First-principles data

Formula & Symmetry & System & Functional & Result \\
\hline
Ni2GeSi & P21/m & at 600 K & DFT (r2SCAN) & cubic forces at classical thermal displacements percent of harmonic 26; four phonon percent of heat carrying phonons scattering 8; tunnelling percent of conductivity 8 \\
orthorhombic SrYAgSe$_3$ & Cmcm & - & r2SCAN + spin-orbit coupling & undoped Seebeck coefficient with scattering by density of states (900 K) -239 μV/K \\